DFT results

clean Ru(0001), surface Ru atom (bonded to 9 Ru, and to Cl and Ta of the adsorbate; 0.1 Å above the adsorbate-free surface's top heavy atom; one of 2 alike) beside intact adsorbed TaCl5, coverage 0.99 per nm² | r2SCAN on r2SCAN+rVV10 geometries | Bader charge of Ru (ground state) 0.00 e | Bader charge of Ru (with the core hole, counting its charge) -0.26 e